Computed values

According to r²SCAN+rVV10, the reaction SiHCl2* → SiHCl* + Cl* (decomposition of an adsorbed fragment; the group's Cl moves to a surface Si atom that is three or more bonds from its site, and its Si atom bonds to a surface Si atom that is two bonds from its site) at the two atoms of one dimer (Si-SiHCl2 and Si-H) on otherwise clean Si0.5Ge0.5(001)-2×1, strained to the lattice of Si (−2.0%) (2.36 nm² cell) (remark: one random arrangement of the alloy) has a transition-state interatomic distance of the Cl–Si bond made in the reaction of 2.30 angstrom, a R(Si-Si) in the transition-state geometry, new bond of 3.09 angstrom, a R(Si-Cl) in the transition-state geometry, bond broken of 2.52 angstrom and a lower bound on the imaginary frequency of the transition state of 180 cm^-1.